Computed values

Q: What does rev-vdW-DF2 give for the band of the symmetric Si-Cl stretch of Cl bonded to Si (mixed with the Ge-Si stretch of Si bonded to three Cl and Ge; skeletal bend at Si bonded to three Cl and Ge; one mode per cell) at the reacting site after the step SiCl2(g) + Cl* → SiCl3* (at a surface Ge atom next to Ge) on Cl-covered Si(001)-2×1 (2.4 nm² cell) (remark: the product may have lower forms)?
A: The vibrational frequency in the harmonic approximation is 489 cm-1.

Q: What does PBEsol give for the band of the skeletal bend at Mo bonded to three N and O (mixed with the skeletal bend at C bonded to three C and N; the lower in wavenumber of 2 such; 2 modes per cell) at the reacting site after the step O-H* + Mo(NtBu)2(NMe2)2 → O-Mo(NtBu)2(NMe2)* + HNMe2 on (101)-oriented alpha-cristobalite SiO$_{2}$ with 4.9 Q3 Si-OH surface sites per nm² (1.6 nm² surface cell) (remark: such values missed their lab check in r2SCAN+rVV10; the product may have lower forms; less sure, as it couples to atoms that were held)?
A: The harmonic vibrational frequency (intensity-weighted average) is 512 cm-1.